{"formula": "monoclinic AlGa3Ti2O10 (aluminum gallium titanium oxide)", "sg": "Cm, #8", "xc": "HSE", "remark": "doubtful: it includes the strain energy of another functional's geometry", "formation energy referenced to the Cmcm phases of Al2TiO5 and Ga2TiO5 [meV/atom]": 3.875}